Compound & Symmetry & Case & Method & Remark & Result \\
\hline
β-Si3N4 & - & silicon-site aluminum paired with hydrogen in an interstitial position, charge -1, spin 1/2, about Cs symmetry, nucleus: H with 3 N at 2.37 to 2.51 Å, 1 Al at 2.59 Å and 1 Si at 2.71 Å, part of the defect and with the most spin & PBEsol on HSE06 geometries & this charge is never the stable one & ¹H isotropic hyperfine coupling constant 1227 MHz; ¹H anisotropic hyperfine constant b (A∥ = a + 2b) 1.00 MHz; local spin population from Voronoi analysis 0.751 electrons \\
a-In–Ga–Zn–O with cation ratio In:Ga:Zn = 1:4:1 & - & O atom (bonded to 3 Ga; 3.25 Å from the defect) at an O vacancy holding one H (charge -1; as H on metal; the missing O was bonded to 1 In and 2 Ga; nearest metals Ga at 1.5 Å, In at 1.6 Å, Ga at 2.3 Å, Ga at 3.3 Å and Zn at 3.6 Å) & r2SCAN meta-GGA & such values missed their lab check; a learned potential made the glass; metals trap two of the electrons, and in HSE06 such forms are almost never as stable as charge +1 & ¹⁷O NMR quadrupolar coupling parameter C_Q 4.26 MHz; EFG tensor asymmetry 0.61 \\
the gas-phase reaction Sr(iPr-amd)2 + H2O → Sr(OH)(iPr-amd) + HiPr-amd & - & iPr-amd: N,N'-diisopropylacetamidinato & r²SCAN-D4//PBE0-D3(BJ) & not checked against measurements; the saddle lies below the separated products; the reactants first form a complex; the barrier from the reactants' complex may be much higher & enthalpy of activation at 298 K (one step, relative to separated reactants) -85.8 kJ mol⁻¹ \\
gaseous GeMe3(StBu) & - & - & PBE0-D3(BJ) & - & Ge-C bond length (central atom to ligand) 1.950 Å; Ge-S bond length (central atom to ligand) 2.232 Å; q_IAO of the central Ge 0.93 e; net atomic charge of the central germanium atom by Bader partitioning 1.58 e \\
a-In–Ga–Zn–O with cation ratio In:Ga:Zn = 3:1:2 & - & In atom (bonded to 5 O; 3.94 Å from the defect) at interstitial H (charge +1; as a hydroxyl; nearest metals Zn at 2.3 Å, Zn at 2.5 Å, Zn at 2.5 Å, In at 2.6 Å and In at 2.7 Å) & LAK on r²SCAN geometries & such values missed their lab check, which had only other elements; a learned potential made the glass & indium-115 quadrupolar coupling C_Q 207 MHz \\
dissociation of adsorbed RuF into adsorbed Ru and F on Ru(0001) with 23.6 preadsorbed B atoms per nm² & - & lateral cell area: 1.02 nm² & r²SCAN+rVV10//rev-vdW-DF2 & the same calculation in rev-vdW-DF2 missed its lab check on clean surfaces' barriers; the layer has a lower arrangement that the search missed; the search may have missed a lower arrangement of the layer; only an estimate, as no saddle converged & activation energy from the adsorbed reactant 0.05 eV; ΔΔE_TS (covered − clean, each vs. gas phase) -2.26 eV \\
tetragonal HfO2 (P42/nmc) whose cation sites are 6.25% Gd and 3.12% Si and whose O sites are 1.56% vacant for charge compensation & - & cell and ions relaxed to zero stress, single Hf29Gd2SiO63 SQS cell & HSE06 hybrid DFT & the same calculation in r2SCAN+rVV10 missed its lab check; the tetragonal cell is distorted, and is tetragonal only on average; the cell is held, and may deform if free & ⟨ε^S⟩, static relative permittivity 29.2; lowest principal static dielectric constant at constant strain 21.5; middle principal static relative permittivity at fixed strain 29.9; maximum principal static dielectric constant, strain-clamped 36.2 \\
SiO2 layer on Si(001) (model no. 2) & - & Si dangling bond (backed by three Si, a centre of the Pb family) near the interface, 1.3 Å into the Si from interface 2, Fermi level at the VBM of Si, against H2 molecules & HISS & one site in one model; not checked against measurements & defect formation energy from the H-passivated site, charge state +1 1.26 eV; defect formation energy from the H-passivated site, charge state 0 1.19 eV; defect formation energy from the H-passivated site, charge state -1 2.26 eV \\
m-HfO2 & - & hafnium-site tungsten paired with hydrogen in an interstitial position, charge state -1, C1 symmetry & PBEsol at r²SCAN's lattice & - & length of the defect's H-W bond 1.673 Å \\
bare Pd(111) surface & - & Cl atom (bonded to 3 Pd of the surface) of the adsorbed product of the step MoO2Cl2 → MoO2Cl* + Cl*, adsorption density 0.95 nm⁻² & r²SCAN+rVV10 & the product may have lower forms & interatomic distance of the Cl-Pd bond (adsorbate to substrate) 2.44 Å; z coordinate relative to the highest non-hydrogen atom of the slab without adsorbate 1.8 Å \\
hexagonal WC & P-6m2 & free-standing 4.12 nm thick (0001) film, 29 atomic planes, both outermost planes W, [11-20] transport at 300 K & PBEsol + non-self-consistent spin-orbit coupling on rescaled r²SCAN geometries & not checked against measurements & ballistic conductance normalised to width 17.5 G₀/nm; ballistic Landauer conductance per cross-sectional area G/A 0.331 ×10¹⁵ S/m²; ballistic conductance per unit area relative to bulk 1.11; bulk-normalized conductivity (CRTA, same τ as bulk) 1.06 \\
trimethylsilylated α-cristobalite SiO2(101) (2.4 OSiMe3/nm², 2.4 OH/nm²) & - & O atom (in C3H6O2; bonded to C, and to Si of the surface) of reacted EtCOOH (turned into C4H9O2 (with CH3 from the slab, on Si)), adsorption density 0.61 nm⁻² & PBEsol ΔSCF on r²SCAN+rVV10 geometries & its lab check passed, but had no case like this; one of several forms of this termination; other products may be lower & E_B(O 1s) (adsorbate-free surface E_vac = 0, calibrated to one experimental line) 536.42 eV; O 1s chemical shift referenced to the substrate's own O 1s line -0.81 eV \\
MoO(CH2CHCH2) adsorbed on the Mo (111) facet & - & - & rev-vdW-DF2 & - & shortest adsorbate-surface Mo-Mo bond length 2.59 Å; shortest C-Mo distance (adsorbate C, surface Mo) 2.33 Å; shortest H-Mo distance (adsorbate H, surface Mo) 2.01 Å; shortest O-Mo distance (adsorbate O, surface Mo) 2.02 Å; largest Mo-C bond length inside the adsorbate 2.34 Å; intra-adsorbate C–H bond length 1.19 Å \\
Y3Ni4B4C3 & I4/mmm & r2SCAN structure & PBEsol + Boltzmann transport with a constant mean free path & the same calculation in r2SCAN missed its lab check & Hall carrier concentration n_H at 295 K (from the magnitude of the mean R_H) 1.12 ×10²² cm⁻³; μ_Hall/ℓ (T = 295 K, MFP ℓ in nm) 2.81 cm²/Vs \\
adsorption system of TiCl4 on hydroxylated ZrO2(001) (monoclinic phase), 7.5 bridging OH nm^-2 & - & coverage 0.93 per nm², reacted: split into TiCl3 (on O and Zr) and Cl (on Zr), 1 Ti-Cl bond opened & r²SCAN+rVV10 & not checked against measurements; other products may be lower & reactive adsorption energy from the gas (negative if exothermic) -2.17 eV \\
bare (0001)-oriented slab of hexagonal La2O3 & - & surface O atom (bonded to 2 La, and to Hf of the adsorbate; 1.1 Å above the adsorbate-free surface's top heavy atom) beside the adsorbed product of the step Hf(NMe2)4 → Hf(NMe2)3* + NMe2*, adsorption density 0.83 nm⁻² & r²SCAN on r²SCAN+rVV10 geometries & the product may have lower forms & Q_Bader of O (ground state) -1.30 e \\
Ti5Si3 & P63/mcm & Ta migration by the interstitial mechanism & r2SCAN meta-GGA & - & Ta magnetic moment at the saddle point 0.0 μ_B; saddle-point relaxation volume 19.0 Å3; nearest tantalum-titanium distance at the transition state 2.34 Å; nearest tantalum-silicon distance at the transition state 2.90 Å \\
aqueous [NbO(C2H4NO2)(OH)3]⁻ & - & octahedral, singlet, ligand bound by 1 amine N and 1 carboxyl O; ligand, in any protonation state: glycinate & B3LYP-D4/C-PCM with 12 explicit outer waters & - & average distance from niobium to the coordinated carboxyl oxygen 2.237 Å; average Nb–N(amino) bond distance 2.330 Å; average niobium–oxo bond length 1.772 Å; average Nb–OH bond length 1.985 Å; number of solute–outer water hydrogen bonds with the solute as donor 3; no. of H-bonds accepted from outer H₂O 6 \\
amorphous Ta2O5 surface with an OH density of 4.7 nm⁻² & - & reaction O-H* + RuCp2 → O-Ru(C5H5)* + CpH (RuCp2 = bis(cyclopentadienyl)ruthenium), slab cell with a surface area of 1.27 nm² & r²SCAN+rVV10 & one patch of a glass that a learned potential made; the slab has a lower form & length of the new Ru-O bond in the product 2.06 Å \\
gas-phase reaction SnMe → Sn + Me & - & - & a collision-limit estimate on ωB97M-V//PBE0-D3(BJ) & not checked against measurements; spin-orbit coupling is treated only roughly & upper bound on log10(k∞/s⁻¹) at 200 °C -7.9; upper bound on log10(k∞/s⁻¹) at 300 °C -3.9; upper bound on log10(k∞/s⁻¹) at 400 °C -1.1 \\
layered perovskite Sr3Ti2O7 (Ruddlesden-Popper) with 1 Al and 1 Nb in place of Ti for every 2 formula units & - & lowest arrangement found, stress-free, space group Amm2, the ideal Ruddlesden-Popper cell's axes a ≤ b & DFT-LDA & the same calculation in r2SCAN+rVV10 missed its lab check & soft-mode frequency along the a axis 147 1/cm; soft phonon frequency for polarization along b 147 1/cm; soft phonon frequency for polarization along c 199 1/cm; relative weight of the soft mode in the phonon part of the permittivity (E ∥ a) 0.26; fractional soft-mode contribution to ε_ion along b 0.26; soft-mode dielectric strength normalised to the sum over all polar phonons (E ∥ c) 0.31 \\
cubic Rh & Fm-3m & free-standing 0.95 nm thick (100) film, 5-layer slab at 300 K, current in the [011] direction & PBEsol on rescaled r²SCAN geometries & not checked against measurements & width-normalized ballistic conductance at ΔE_F = -0.2 eV 23.3 G₀/nm; width-normalized ballistic conductance at ΔE_F = -0.1 eV 22.3 G₀/nm; width-normalized ballistic conductance at ΔE_F = +0.1 eV 23.6 G₀/nm; width-normalized ballistic conductance at ΔE_F = +0.2 eV 23.6 G₀/nm \\
polar orthorhombic Hf0.5Zr0.5O2 with Ti substituting for 6.25% of the cations & - & (111) film, 0% biaxial strain, Hf15Zr15Ti2O64 SQS cell, homogeneous polarization switching via the tetragonal phase & r2SCAN meta-GGA & not checked against measurements & activation barrier for ferroelectric switching 55.8 meV per formula unit; E_reversed − E_initial (dopants fixed in place) 2.6 meV per formula unit; P_s along c (ΔP/2) 50.6 μC/cm² \\
gas-phase dissociative electron attachment e⁻ + GaMe2(NHMe) → GaMe(NHMe) + CH3⁻ & - & - & B2GP-PLYP-D3(BJ)//ωB97X-D3(BJ) & not checked against measurements & thermochemical reaction threshold ΔE(0 K) 3.27 eV \\
Al(CH3)/CoAl(110), Al/Co-terminated surface & - & lateral cell area: 0.91 nm² & rev-vdW-DF2 & - & electron work function at a surface coverage of 4.4 nm⁻² 4.38 eV; mean Bader partial charge summed over each adsorbate, at 4.4 adsorbates per square nanometer 0.93 e; electron work function at a surface coverage of 6.6 nm⁻² 4.23 eV; mean Bader partial charge summed over each adsorbate, at 6.6 adsorbates per square nanometer 0.94 e; electron work function at a surface coverage of 7.7 nm⁻² 4.14 eV; electron work function at a surface coverage of 8.8 nm⁻² 4.13 eV \\
otherwise clean Si(001)-2×1, with one P atom in the nearest like top site that isn't bonded to the site & - & reaction BH2* → BH* + H* (decomposition of an adsorbed fragment; the group's H moves to a surface Si atom that is three or more bonds from its site, and its B atom bonds to a surface Si atom that is two bonds from its site) at the two atoms of one dimer (Si-BH2 and Si-H), 2.36 nm² cell & r²SCAN+rVV10 & a bare dimer is flat rather than buckled in some state; the surface rearranged as it relaxed & ZPE(final state) − ZPE(initial state) 0.01 eV \\
hexagonal wurtzite Al0.75Sc0.25N having Mg on 18.8% of its cation sites and compensating vacancies on 6.25% of its N sites & - & stress-free, Al27Sc12Mg9N45 SQS supercell, one configuration, monodomain & HSE06 hybrid DFT & not checked against measurements & 33 component of the piezoelectric stress tensor e 3.29 C/m2; 31 component of the piezoelectric stress tensor e -0.68 C/m2; 15 component of the piezoelectric stress tensor e -0.19 C/m2; effective thin-film piezoelectric coefficient e31,f -4.43 C/m2 \\
InGaZnO4 (amorphous) & - & O atom (bonded to 1 In and 2 Ga; 2.80 Å from the defect) at an O vacancy (charge 0; the missing O was bonded to 2 Ga and 1 Zn; nearest metals Ga at 1.6 Å, Ga at 1.6 Å, Zn at 2.0 Å, Zn at 3.8 Å and In at 3.8 Å) & HSE06 on r²SCAN geometries & such values missed their lab check; a learned potential made the glass & ¹⁷O NMR quadrupolar coupling parameter C_Q 6.57 MHz \\
a-In–Ga–Zn–O with cation ratio In:Ga:Zn = 2:1:2 & - & Ga atom (neighbours O at 1.83, 1.86, 1.86 and 1.86 Å; nearest metal Zn at 3.02 Å), defect-free, melt-quenched sample 2 & LAK ΔSCF on r²SCAN geometries & not checked against measurements; a learned potential made the glass & XPS chemical shift ΔE_b of the Ga 2p level relative to its mean in the defect-free film -0.01 eV \\
the gas-phase reaction Ir(EtCp)(CO)2 → Ir(CO)2 + EtCp & - & - & ωB97M(2)//PBE0-D3(BJ) & not checked against measurements; far from the other functionals; spin-orbit coupling is treated only roughly & bond dissociation enthalpy at 298 K 429.5 kJ mol⁻¹ \\
a regular O atom near the interface of HfO2/SiO2 on Si(001) & - & 1.0 Å into the amorphous SiO2 from interface 1, the upper (001) face of Si against SiO2, total charge +1, reaction: H in a bond of the channel → H on the interface's O & r²SCAN + transition-state theory with a kT/h prefactor & one path at one site in one model; not checked against measurements & common logarithm of the zero-point-corrected back-reaction rate in s⁻¹ at 125 °C 1.1; common logarithm of the zero-point-corrected back-reaction rate in s⁻¹ at 400 °C 6.1 \\
surface V_Ni on NiSi(010) (MnP prototype, Ni/Si termination) & - & ideal bulk-truncated surface & DFT (PBEsol) & not checked against measurements; its lowest form is Si vacancy plus Ni vacancy plus Si on Ni's site plus Ni adatom; a lower form of the defect may exist; this ideal face wouldn't be stable in equilibrium & E_f,eff (300 °C, stoichiometric bulk reference) 0.35 eV \\